Computed values

formula & symmetry & theory & ρ [g cm⁻³] & ΔE vs. competing phases [meV/atom] & cohesive energy (E$_{coh}$) [eV atom⁻¹] & N(E$_F$) [per eV per atom] \\
\hline
Ca$_2$YAs$_2$ & P$\bar{3}$m1 & r2SCAN meta-GGA & 3.34 & 102 & 4.13 & 0.29 \\